Simulation summary

1. Nb$_2$AgLiN$_3$F$_3$ [C2]: GGA-PBEsol (remark: doubtful: the cell and its end members may not have kept one structure) Li$_2$Nb$_2$N$_3$F$_3$–Ag$_2$Nb$_2$N$_3$F$_3$ mixing energy (C2 endmembers as reference) -18.77 meV atom⁻¹